- Ni [Fm-3m], adsorbed atomic O on the (111) surface, unreconstructed, with the A step (close-packed, with a square microfacet), on the vicinal (557) surface with terraces 12.0 Å wide, one O per 7.3 Å of step, with O in the terrace's middle, in an hcp hollow, bonded to 3 Ni of the terrace: PBEsol magnetic moment of O 0.1 μB
- cubic silicon carbide (SiC) [No. 216], oxygen at a substitutional silicon site at the extrinsic stacking fault on the (111) plane, charge state 0: r2SCAN magnetic moment of O (on the site nearest the fault plane) 0.00 μB, magnetic moment of O (far from the fault) 0.00 μB